## interstitial H near the interface of SiO2 on the polar faces of Al0.25Ga0.75N, a-SiO2 on N-face Al0.25Ga0.75N(000-1), interface 2, 3.6 Å into the a-SiO2, 1 O neighbours for q = +1, 1 Ga for q = -1
r²SCAN results
remark: one site in one model; includes a wider rearrangement of the stack; the same calculation in HSE06 missed its lab check
transition level above valence band of Al0.25Ga0.75N (+1/-1): 2.63 eV